formula & symmetry & system & theory & remark & result \\
\hline
bixbyite In2O3 & - & pair made of a Mo dopant on an In site and an In monovacancy, charge +1, spin 1/2, on the In site with 6 O at a mean 2.18 Å and the In site with 6 O at a mean 2.19 Å, about C1 symmetry, nucleus: O with 3 In at 2.16 to 2.30 Å, with the most spin & hybrid DFT (HSE06) & this charge is never the stable one & isotropic ¹⁷O hyperfine coupling a -44.7 MHz; axial ¹⁷O hyperfine coupling b (A∥ = a + 2b) -129 MHz; quadrupole coupling eQVzz/h of ¹⁷O -14.3 MHz; field-gradient asymmetry η 0.18; net spin on the atom (in its Voronoi cell) 0.891 electrons; net s spin on the atom (in its PAW sphere) 0.012 electrons \\
self-trapped holes (a peroxide at charge +2) in amorphous Ga-Zn oxide (Ga:Zn = 1:5) & - & Fermi level at the conduction band minimum, against the perfect film & HSE06 (relaxed in HSE06) & a learned potential made the glass; not checked against measurements, and a related check on crystals missed & standard deviation over sites at the top of the valence band of the formation energy (charge +2) 0.39 eV \\
perovskite BaZrO3 with 1 Zn for Zr and 2 Ta for Zr in 8 formula units & - & lowest arrangement found, stress-free, space group P4/m & DFT (PBEsol) & not checked against measurements & lowest zone-center optical phonon (40-atom cell, no LO-TO splitting) 37 cm-1; highest zone-center optical phonon (40-atom cell, no LO-TO splitting) 811 cm-1 \\
(101) surface of α-cristobalite SiO2 with a single-silanol density of 4.9 nm⁻² & - & etch step (*O)3SiCl + HCl(g) + H2O(g) → (*O)2SiCl2 + *OH + H2O(g) (HCl breaking the Si-O back bond, with H2O as the proton's relay), 1.63 nm² cell & RPBE//r²SCAN+rVV10 & not checked against measurements & reaction energy (from the separated reactants to the separated products) 1.31 eV; reaction energy (from the separated reactants to the separated products, at the best site found) 0.56 eV; reaction energy (from the separated reactants to the adsorbed products, before desorption) 1.41 eV \\
amorphous indium-gallium oxide (1:1 In:Ga) & - & In atom (bonded to 5 O at 2.03 to 2.23 Å), defect-free, quenched sample 5 & LAK on r²SCAN geometries & such values missed their lab check, which had only other elements; a learned potential made the glass & quadrupole coupling C_Q of ¹¹⁵In -125 MHz \\
amorphous indium-gallium oxide (1:5 In:Ga) & - & O atom (neighbours Ga at 1.87 Å (which has 4 O), Ga at 1.88 Å (5 O), Ga at 1.91 Å (5 O)), defect-free, quenched sample 7 & LAK ΔSCF on r²SCAN geometries & not checked against measurements; a learned potential made the glass & core-level O 1s binding-energy shift (relative to its element's mean in the defect-free film) 0.63 eV \\
α-Al2O3 & No. 167 & pair made of a Hf dopant on an Al site and an O self-interstitial, charge +2, spin 1/2, about C1 symmetry, nucleus: Al with 6 O at 1.75 to 1.93 Å, 1.78 Å from the atom with the most spin & PBEsol on HSE06 geometries & - & quadrupole coupling eQVzz/h of ²⁷Al -11.0 MHz; net spin on the atom (in its Voronoi cell) -0.004 electrons \\
rutile O2Ti & - & Co dopant on a Ti site, net spin 3 μB at charge +2 and 2 μB at charge +1 & hybrid DFT (HSE06) & the same atoms are lower as another defect; one charge is never the lowest (negative U); depends on the cell's size; from an extrapolated curve; such values missed their lab check & relaxation energy (charge +2, from the geometry of charge +1) 1.01 eV; Huang Rhys factor (charge +2, from the geometry of charge +1) 38 \\
dissociation of adsorbed SiH3OCH3 into adsorbed CH3O and SiH3 on Si-terminated ZrSi2(021) (lattice parameters c < a < b) & - & - & harmonic transition-state theory on rev-vdW-DF2 & this method missed its lab check on barriers & log10 of the forward rate constant in s⁻¹ (200 °C) 11.3; log10 of the forward rate constant in s⁻¹ (300 °C) 11.7; log10 of the forward rate constant in s⁻¹ (400 °C) 11.9; log10 of the backward rate constant in s⁻¹ (300 °C, per site at unit coverages) -0.3; log10 of the reaction probability per collision from the gas (300 °C) -0.1 \\
SnS-type Janus monolayer Sn2STe having Sn–S atoms on the top face and Sn–Te atoms on the bottom face & - & in a form with the polar displacement turned along the zigzag axis, on the polar form's lattice & DFT-LDA & not checked against measurements; the gap closes away from the polar form, so it's sensitive to the k-mesh & energy relative to the polar form 53.26 meV per 4-atom cell \\
3C-CSi & - & pair made of a C-on-Si antisite defect and an O dopant on a C site, 3C polytype, charge +2, C3v symmetry & RPBE at r²SCAN's lattice & - & mean distance from C to 3 C neighbours (for the defect's C) 1.523 Å; mean distance from O to 3 Si neighbours (for the defect's O) 1.851 Å \\
thermal ALD of MoSi2 on Si-terminated hexagonal MoSi2(10-11) from MoF6, then SiH3CH3 & - & doses: 10 Pa for 2 s then 100 Pa for 10 s, with 5 s purges & a mean-field microkinetic model on r²SCAN+rVV10//rev-vdW-DF2 (worse than guessing on published processes) & this model missed its lab check; some by-products' volatility is assumed; saturation is unsure, as dense layers rebuild the surface; self-limited growth, off the film's composition, with solid C favoured; the amount may depend on the film's assumed reach & net Mo growth per cycle (300 °C) 0.61 atoms/nm²; net Si growth per cycle (300 °C) 0.45 atoms/nm² \\
H-elimination step cyclo[CCHCHCHCH]* → cyclo[CCCHCHCH]* + H* on an Ir(100) slab & - & - & r²SCAN+rVV10//rev-vdW-DF2 & not checked against measurements & reaction energy (each species adsorbed separately) -0.18 eV \\
decomposition of surface-bound SiH4 to surface-bound SiH3 and H on Rh(211) with 5.6 coadsorbed Cl atoms per nm² & - & 1.07 nm² cell & harmonic transition-state theory on optB88-vdW//rev-vdW-DF2 & the same calculation in rev-vdW-DF2 missed its lab check on clean surfaces' barriers; an adsorbed state may be short-lived; no saddle, as the path falls straight to the products & log10 of the backward rate constant in s⁻¹ (300 °C, per site at unit coverages) -3.6 \\
monoclinic HfO2 & No. 14 & pair made of a Sc dopant on a Hf site and the H interstitial, charge +1, spin 1/2, about C1 symmetry, nucleus: O with 2 Hf at 2.15 to 2.19 Å and 1 Sc at 2.27 Å, with the most spin & r²SCAN on HSE06 geometries & in a test radical the isotropic part was over 25% off the all-electron value & isotropic ¹⁷O hyperfine coupling a -79.1 MHz; axial ¹⁷O hyperfine coupling b (A∥ = a + 2b) -100 MHz \\
reaction Ti(N(CH3)2)2Cl2* + H* → Ti(N(CH3)2)Cl2* + HN(CH3)2* on Si/Ti-terminated C54-TiSi2(131) (axes a < b < c) & - & - & r²SCAN+rVV10//rev-vdW-DF2 & the same calculation in rev-vdW-DF2 missed its lab check & activation barrier from the separately adsorbed reactants 1.39 eV \\
GaP & - & pair made of an O dopant on a P site and a Ga monovacancy, charge 0, spin 1, about C3v symmetry, nucleus: Ga with 4 P at 2.36 to 2.39 Å, 2.36 Å from the atom with the most spin, mean of 6 alike & r²SCAN on HSE06 geometries & - & net spin on the atom (in its Voronoi cell) 0.018 electrons \\
tetragonal Al2Cu & No. 140 & Nb diffusion by exchange with a vacancy, on Al's site, paired with a vacancy of Al, rich limits set by the pure elements or spontaneous vacancies, ignoring other compounds & DFT (r2SCAN) & this method missed its lab check; diffusion in real samples may be far faster & activation energy of diffusion with equilibrium vacancies (Cu-rich) 1.89 eV; activation energy of diffusion with equilibrium vacancies (Al-rich) 2.13 eV \\
In-Ga-Zn oxide (amorphous, 1:1:4 metal atomic ratio) & - & Zn atom (bonded to 3 O at 1.83 to 1.96 Å), defect-free, quenched sample 5 & LAK on r²SCAN geometries & such values missed their lab check; a learned potential made the glass & quadrupole coupling C_Q of ⁶⁷Zn 57.3 MHz \\
initially bare TiN(100), after 2.8 exchanges per nm² of N for 3 Cl & - & one impact of a neutral 25 eV Ar atom, incident along the normal, aimed at a point 0.1 Å from the highest Ti atom, on a line that passes 0.10 Å from Ti at the top and 0.09 Å from N 1.9 Å below the top, slab at 0 K, depths below the host's highest atom, negative above it & r²SCAN molecular dynamics & one trajectory, not a mean & kinetic energy of the slab (at 48.5 fs) 8.31 eV; kinetic energy of the slab (at 64.8 fs) 8.37 eV; kinetic energy of the slab (at 81.5 fs) 8.06 eV; kinetic energy of the slab (at 98.2 fs) 11.01 eV; kinetic energy of the slab (at 115.1 fs) 9.99 eV; kinetic energy of the slab (at 131.9 fs) 10.59 eV \\
cubic Al3InP4 & No. 215 & Ni dopant on an In site, an ordered alloy & DD-RSH-CAM & this method missed its lab check on levels & emission width at 300 K (electron capture at charge 0) 0.25 eV \\
MeCpPtMe3 adsorbed on clean Al(111) & - & coverage 0.91 per nm², intact & r²SCAN+rVV10 & this method missed its lab check; at best metastable, as a reacted form is lower in r2SCAN+rVV10 & adsorption energy (negative if bound) -0.61 eV \\
MoOCl3 on Mo(110) with 10.7 preadsorbed O atoms per nm² & - & 1.12 nm² cell & RPBE//rev-vdW-DF2 & the same calculation in rev-vdW-DF2 missed its lab check on clean surfaces; the layer rearranges into a higher form than its reference, and a lower one may exist; an adsorbed state may be short-lived; it may split as it lands; a ligand has nearly left the adsorbed molecule; the layer has a lower arrangement that the search missed & adsorption energy (negative if bound) -0.79 eV; change in adsorption energy from the clean surface (positive if weaker) 2.38 eV \\
phosphosilicate glass with one P to eight Si (modelled as Si32P4O74) & - & reaction P=O + H2 → P(H)-OH of one molecule with one P=O bond, at one 1.45 Å bond picked as typical, with the attacked P bonded to O at 1.45, O at 1.57, O at 1.57 and O at 1.58 Å, and the double bond's O to 1 P & PBE0-D3(BJ) on r²SCAN+rVV10 geometries & the same calculation in r2SCAN+rVV10 missed its lab check on reaction energies; the glass is a bond-switching model & reaction energy (from the free gas and the empty glass, negative if favourable) 0.66 eV \\
gas-phase dissociative ionization e⁻ + Se(OH)(OtBu) → Se(OtBu) + OH⁺ + 2 e⁻ & - & - & CCSD(T)//ωB97X-D3(BJ) & not checked against measurements & thermochemical threshold energy at 0 K 15.81 eV \\
SiHCl3* dissociation to SiHCl2* + Cl* on the (111) face of Si-terminated NiSi2 carrying 5.2 CH2CHCH2 per nm² & - & 1.15 nm² cell & RPBE//rev-vdW-DF2 & the surface itself rearranges; the layer has a lower arrangement that the search missed; the search may have missed a lower arrangement of the layer; the barrier may be too low, as DFT didn't follow the whole path; the reactant is unbound in this method, so this means little & activation barrier from the adsorbed reactant 2.98 eV \\
aqueous peroxyacetic-acid/HF oxidation of the Si-Ge bond in SiH3-GeH3 (a SiGe cluster model) & - & 3 further explicit waters, etchant at 1 mol/L, its parts already together, one-step oxidation & ωB97M-V/C-PCM//B3LYP-D4 & this method missed its lab check & Gibbs energy of the reactant complex relative to the separated reactants (25 °C) 34.3 kJ/mol; Gibbs energy of the transition state relative to the separated reactants (Si-O forms, Ge-O forms, Si-Ge breaks, O-O breaks and 2 H transfers, 25 °C) 124.6 kJ/mol; Gibbs energy of the product complex relative to the separated reactants (25 °C) -399.6 kJ/mol \\
CH3C(CH2)N adsorbed on Al/Cu-terminated η2-CuAl(001) (axes b < c < a) & - & - & rev-vdW-DF2 & - & shortest bond from adsorbate C to surface Al 2.13 Å; shortest bond from adsorbate N to surface Al 1.96 Å; C-H bond length within the adsorbate 1.10 Å; longest C-C bond length within the adsorbate 1.51 Å; C-N bond length within the adsorbate 1.32 Å \\
S substituting for Mo at the coincidence interface of tetragonal MoSi2(110) with Ru(0001) & - & one solute atom per 1.24 nm², matched at 7:19 surface cells, rotated by 4.2°, Ru strained by 1.6% and 1.3% & DFT (r2SCAN) & this method missed its lab check; an idealized interface, with no sites tried inside the Ru; the conductor would break within itself first & Rice-Wang change in the work of separation per solute atom (negative if embrittling) (solute on the Ru fracture surface) -3.70 eV; change in the work of separation per area (solute on the Ru fracture surface) -0.48 J/m² \\
the reaction AlCpCl2* → AlCpCl* + Cl* on Al-terminated Ni2Al3(10-11) & - & - & harmonic transition-state theory on optB88-vdW//rev-vdW-DF2 & the same calculation in rev-vdW-DF2 missed its lab check on barriers & log10 of the forward rate constant in s⁻¹ (200 °C) 8.2; log10 of the forward rate constant in s⁻¹ (300 °C) 8.7; log10 of the forward rate constant in s⁻¹ (400 °C) 9.0; log10 of the backward rate constant in s⁻¹ (300 °C, per site at unit coverages) 8.9; log10 of the reaction probability per collision from the gas (300 °C) 0.0 \\
an O vacancy with added 2 F near the interface of SiO2 on Si(001) (model 3) & - & 0.3 Å into the Si from interface 1 & DFT (r2SCAN) & one site in one model; includes a wider rearrangement of the stack; not checked against measurements & passivation reaction energy (negative if exothermic) exchanging atoms with F2 molecules (Fermi level at mid-gap of Si) -8.37 eV; passivation reaction energy (negative if exothermic) from 2 HF, releasing H2 (Fermi level at mid-gap of Si) -2.73 eV \\
H2* dissociation to 2 H* on acac/Ru(10-15) at 2.4 acac/nm² & - & 1.69 nm² cell, acac: acetylacetonate & optB88-vdW//rev-vdW-DF2 & the same calculation in rev-vdW-DF2 missed its lab check on clean surfaces' barriers; the clean surface's cell may differ in width & energy of the transition state less that on the clean surface, both relative to the gas 0.09 eV \\